Calculated properties

We ran hybrid DFT (HSE06) on Hfᵢ in baddeleyite-type hafnium(IV) oxide (charge +3, spin 1/2, about C1 symmetry, nucleus: Hf with 7 O at 2.02 to 2.38 Å and 1 Hf at 2.56 Å, part of the defect and with the most spin) and found that its Voronoi spin population of the atom is 0.359 electrons, its spin-up minus spin-down s occupation in the atom's PAW sphere is 0.003 electrons, its p-orbital spin population in the atom's PAW sphere is 0.007 electrons and its d-orbital spin population in the atom's PAW sphere is 0.351 electrons. When the C(Si)–Fᵢ complex in diamond cubic elemental silicon (charge 0, spin 1/2, about Cs symmetry, nucleus: F with 2 Si at 1.75 to 1.83 Å, part of the defect, 1.83 Å from the atom with the most spin) is calculated with DD-PBE0 on HSE06 geometries (remark: this charge is never the stable one; probably depends on the cell's size), the Voronoi spin population of the atom is 0.018 electrons. When Fe(Si) in low quartz (silicon(IV) oxide) (charge 0, spin 2, about C2 symmetry, nucleus: Fe with 4 O at 1.74 to 1.76 Å, part of the defect and with the most spin) is calculated with r2SCAN on HSE06 geometries, the Voronoi spin population of the atom is 3.314 electrons. When the O(N)–V(Si) complex in sinoite (disilicon dinitride oxide) (charge 0, spin 1/2, about C1 symmetry, nucleus: Si with 2 O at 1.66 to 1.78 Å and 3 N at 1.81 to 1.94 Å, part of the defect, 1.93 Å from the atom with the most spin) is calculated with PBEsol on HSE06 geometries, the Voronoi spin population of the atom is 0.001 electrons. We ran DD-PBE0 on HSE06 geometries on the B(C)–Cᵢ complex in 4H-carborundum (4H polytype, charge 0, spin 1/2, on the quasi-cubic site of C, about Cs symmetry, nucleus: Si with 4 C at 1.91 to 1.94 Å, 2.49 Å from the atom with the most spin) (remark: this charge is never the stable one) and found that its Voronoi spin population of the atom is 0.034 electrons. When interstitial Au in beta-Si3N4 (P63/m) (charge -2, spin 1/2, about Cs symmetry, nucleus: Si with 5 N at 1.73 to 2.05 Å, 3.58 Å from the atom with the most spin) is calculated with DD-PBE0 on HSE06 geometries (remark: this charge is never the stable one), the Voronoi spin population of the atom is 0.012 electrons.